Computed values

* La4PTe3 (C2/m): HSE06 computed band gap 0.00 eV
* MnPd2Ga (I4/mmm, No. 139), (100)-oriented surface, film thickness 7.9 Å: PBEsol (remark: doubtful) spin polarisation near the Fermi level -7.07 %
* ordered CuIn0.75Al0.25O2 (C2/m, No. 12): LDA computed widest gap near the Fermi level 0.444 eV, computed gap between filled and empty levels 0.444 eV
* V8Au (I4/mmm), (110) surface, 18.8 Å film: HISS (remark: doubtful: it includes the strain energy of another functional's geometry) surface energy 3.23 J/m2
* LaCo2SiP (I4mm, No. 107): PBEsol bulk modulus 128 GPa
* CaPd2Zn2 (I4/mmm, No. 139), neutral vacant Pd site (4-fold site), vs. pure elements, 30 atoms/cell: r2SCAN defect formation energy 1.64 eV
* CsYbS2 (R-3m, No. 166), (11-20)-oriented surface, film thickness 5.9 Å: r2SCAN (remark: 4f levels left out) ionization energy 3.99 eV
* orthorhombic Cu2GeSe3 (Imm2, No. 44), Sb substituting for Se (next to 3 Cu and 1 Ge), 1-in-15 replacement: HSE06 substitution energy 1.76 eV
* MgAu2AgAl2 (P-3m1, No. 164), (11-20)-oriented surface, film thickness 9.0 Å: HSE06 work function 4.60 eV
* MgYPt4Al2, (11-20) film, ~9 Å thick, indexed on the ordered crystal's axes: PBEsol work function 4.43 eV
* Pd8InSn2 (Immm, No. 71): HSE06 computed band gap 0.00 eV
* Ge9C (Cm, No. 8), neutral H interstitial, germanium-rich, 30 atoms/cell: PBEsol defect formation energy -0.83 eV
* In3Ga2Sn2 (C2/m, No. 12), (100)-oriented surface, film thickness 10.2 Å: PBEsol work function 4.04 eV
* Ta3WC4 (C2/m): r2SCAN lattice constant a 5.436 Å, lattice constant b 3.139 Å, lattice constant c 10.39 Å, density 14.73 g/cm³, mean distance to the nearest neighbour 2.211 Å, mean distance from Ta to its 6 nearest neighbours 2.225 Å
* Ti2WGe2 (P4/mbm, No. 127), (100)-oriented surface, film thickness 13.2 Å: r2SCAN+SOC work function 4.30 eV
* ordered Ga0.875Al0.125Sb (Amm2, No. 38), Zn substituting for Ga (site 3 of 4), 1-in-14 replacement: r2SCAN+SOC (remark: doubtful: it includes the strain energy of another functional's geometry) substitution energy 0.28 eV